When Y<sub>6</sub>SiAs<sub>2</sub>Se<sub>3</sub> in C2/m is calculated with r2SCAN, the As 4p-band center vs. E<sub>F</sub> (occupied states) is -3.23 eV, the per-atom electron population of the occupied Se(4p) states is 4.7 and the Se 4p-band center vs. E<sub>F</sub> (occupied states) is -4.71 eV.

When Ir<sub>2</sub>Zn<sub>2</sub>Ga in P4/mbm is calculated with r2SCAN, the main component V<sub>zz</sub> of the EFG tensor at Zn is 6.50 ×10²¹ V/m², the quadrupole asymmetry parameter for zinc is 0.81, the abs(C<sub>Q</sub>) for Zn is 19.2 MHz, the highest pure quadrupole resonance frequency of zinc is 5.23 MHz, the main component V<sub>zz</sub> of the EFG tensor at Ga is 20.5 ×10²¹ V/m² and the quadrupole asymmetry parameter for gallium is 0.00.

When Li<sub>4</sub>Np<sub>3</sub>TiS<sub>8</sub> in R-3m is calculated with r2SCAN, the average volume per atom is 20.3 Å^3/atom.

When MnNi<sub>14</sub>Ga in Amm2 is calculated with r2SCAN, the maximum ρλ over the transport axes is 12.3 ×10⁻¹⁶ Ω m² and the spin polarization P of the electric current is 56 %.

When C<sub>8</sub>H<sub>8</sub>O<sub>2</sub>S<sub>2</sub> in P-1 is calculated with r2SCAN+rVV10, the convex hull distance ΔE<sub>hull</sub> is 216 meV atom⁻¹, the cohesive energy E<sub>c</sub> is 4.78 eV atom⁻¹ and the mass per unit volume is 1.66 g/cm3.

We ran r2SCAN on Tb<sub>2</sub>Rh<sub>3</sub>Sn<sub>5</sub> in Cmc2<sub>1</sub> (remark: metallic, and in good metals electrons carry most of the heat) and found that its Pugh ratio (K/G) is 2.42, its v<sub>l</sub> is 4.21 km s⁻¹, its v<sub>t</sub> is 2.17 km s⁻¹, its Debye velocity is 2.43 km s⁻¹, its Debye temperature θ<sub>D</sub> is 263 K and its κ<sub>L</sub>,min is 0.63 W/(m·K).

When Ca2PbMgTe4 in P2/m, monoclinic is calculated with r2SCAN+rVV10, the electron density-of-states effective mass is 0.37 m_0, the N<sub>C</sub> (300 K) is 5.6e+18 cm⁻³, the gap to the next-higher conduction band is 0.39 eV, the effective mass of a hole (m*<sub>h</sub>) is 1.0 m_0, the density-of-states mass m<sub>d</sub>* for holes is 2.1 m_0 and the N<sub>V</sub> (300 K) is 7.7e+19 cm⁻³.

We ran r2SCAN on MgPd<sub>4</sub>Pt<sub>4</sub> in I4/mmm and found that its width of the hyperbolic frequency range is 0.00 eV and its average imaginary part of the interband relative permittivity (800–2500 nm) is 62.